Calculated properties

- OH-terminated α-cristobalite SiO2(101) (4.9 single silanols/nm²), etch step (*CH2)(*O)2SiF + H(g) → (*O)2SiHF + *CH2• (H• breaking the Si-C back bond, from the Si side; CH2 in place of one of the site's O neighbours), lateral cell area of 1.63 nm²: RPBE//r2SCAN+rVV10 (remark: r2SCAN+rVV10 missed its lab check on barriers; semilocal DFT tends to lower or remove radicals' barriers) activation barrier relative to the adsorbed state 0.84 eV, transition-state energy relative to the separated reactants 0.90 eV, reverse activation barrier, E_a,rev 0.18 eV, overall barrier height, max(E_j − E_i) for state j after state i 0.90 eV